First-principles data

Formula	Space group	Case	Theory	Result
RuCo6Ag3	P3m1	-	LDA	mean density of states in a window of roughly ±0.2 eV centred on EF 0.872 states/eV per atom; spin polarization near EF -33.74 %; largest local spin magnetic moment μ_spin 1.611 Bohr magnetons
SrNiCoSn2	P4/nmm, No. 129	biaxial ε∥ = -1%, (001) plane	PBEsol	mean density of states in a window of roughly ±0.2 eV centred on EF 0.876 states/eV per atom; strain energy 1.172 meV atom⁻¹; average in-plane normal stress (+ tensile, − compressive) -0.858 GPa